| crystal | space group | case | method | remark | defect formation energy [eV] |
|---|---|---|---|---|---|
| rutile GeO2 | P42/mnm | neutral O vacancy, 24-atom cell, Ge-rich | DFT (PBEsol) | - | 2.03 |
| spinel SnZn2O4 | Fd-3m, #227 | v_{O}⁰, 28-atom cell, from the pure elements | DFT-LDA | doubtful: it includes the strain energy of another functional's geometry | 3.09 |
| maldonite (BiAu2) | - | Au_{Bi}⁰, 24-atom cell, Bi-rich | optB86b-vdW | doubtful: it includes the strain energy of another functional's geometry | 1.21 |
| GaB2As3 | P3m1 | neutral H interstitial, 24-atom cell, from the pure elements | DFT (PBEsol) | - | 1.07 |